1. β-Si3N4(0001) terminated with 6.0 NH2 and 6.0 NH groups per nm², reaction Si-N-H* + Ti(NMe2)4 → Si-N-Ti(NMe2)3* + HNMe2 (next cycle's ligand exchange; following N-H* + SiCl4 → N-SiCl3* + HCl and then N-SiCl3* + NH3 → N-SiCl2(NH2)* + HCl and then N-SiCl2(NH2)* + NH3 → N-SiCl(NH2)2* + HCl and then N-SiCl(NH2)2* + NH3 → N-Si(NH2)3* + HCl; the grafted Si is bonded to one NH of the surface), simulation box cross-sectional area: 1.50 nm2: RPBE//r²SCAN+rVV10 (remark: r2SCAN+rVV10 missed its lab check on barriers) activation barrier (from the adsorbed state) 1.10 eV, transition-state energy (relative to the separated reactants) 1.61 eV, reverse barrier (from the adsorbed products) 0.29 eV
2. isolated slab of 6 cation layers cleaved from bulk rutile TiO2 (P42/mnm) along the (110) plane, 2×1 cell, bare, 2 Ga on Ti sites and 1 O vacancy per 38 Å² cell, dopants in the outermost cation layer: r²SCAN on r²SCAN+rVV10 geometries (remark: the same calculation in r2SCAN+rVV10 missed its lab check) segregation energy from the film's middle (negative if favorable) -0.274 eV per Ga
3. elementary step Al(C2H5)3* + RuCl2(CO)3* → Al(C2H5)3Cl* + RuCl(CO)3* on Al/Ru-terminated RuAl(110): harmonic transition-state theory on optB88-vdW//rev-vdW-DF2 (remark: the same calculation in rev-vdW-DF2 missed its lab check on barriers; a bond is so stretched that an adsorbate may be little more than its pieces; the barrier may be too low, as DFT didn't follow the whole path) log10 of the backward rate constant in s⁻¹ (300 °C, per site at unit coverages) 5.5
4. an O vacancy with 2 La in place of 2 Hf beside it near the interface of amorphous HfO2 on amorphous InGaZnO4, 5.7 Å into the amorphous HfO2 from interface 1: HSE (remark: one site in one model; involves a charge at which the stack's own anions bond to each other; this method missed its lab check) transition level above valence band of amorphous InGaZnO4 (+2/0) 1.88 eV
5. bare WC(0001), ending in W, ordered monolayer of the phosphonic acid C10H6F17O3P (R-PO(OH)2 → RPO3H* + ½ H2, R = 1H,1H,2H,2H-perfluorodecyl), 2.73 molecules per nm², 1 per cell: BEEF-vdW on rev-vdW-DF2 geometries (remark: not checked against measurements) reaction energy per molecule (from the uncoated surface and the gas, negative if favourable) -2.96 eV, work function of the uncoated surface 5.09 eV
6. Si3H8* → SiH3SiH2SiH2* + H* on Si-terminated tetragonal WSi2(112) with 14.5 preadsorbed Si atoms/nm², slab area 1.24 × 10⁻¹⁴ cm² per cell: r²SCAN+rVV10//rev-vdW-DF2 (remark: the same calculation in rev-vdW-DF2 missed its lab check on clean surfaces' barriers; the barrier may be far too high, as the path may not begin at the reactant's lowest pose; the search may have missed a lower arrangement of the layer) energy of the transition state relative to the gas-phase reactant -0.15 eV, energy of the transition state less that on the clean surface, both relative to the gas 0.11 eV
7. extra tungsten atom in amorphous hydrogenated silicon carbide (a-SiC:H) with H content of 42%, q = +2 e, Fermi level in mid-gap, arithmetic mean over the global-minimum sites of the cells: PBEsol on r²SCAN geometries (remark: not checked against measurements; the glass is a bond-switching model) solution energy (against bulk W) 5.41 eV, solution energy (against a free W atom) -3.74 eV
8. gaseous SePh2, name: diphenylselenium: G0W0@ωB97X-D3(BJ)//ωB97X-D3(BJ) binding energy of occupied level 7 (counted from the highest, with levels of like energy grouped) 12.4 eV, binding energy of occupied level 8 (counted from the highest, with levels of like energy grouped) 12.7 eV, binding energy of occupied level 9 (counted from the highest, with levels of like energy grouped) 13.0 eV, binding energy of occupied level 10 (counted from the highest, with levels of like energy grouped) 13.2 eV, binding energy of occupied level 11 (counted from the highest, with levels of like energy grouped) 14.0 eV, binding energy of occupied level 12 (counted from the highest, with levels of like energy grouped) 14.6 eV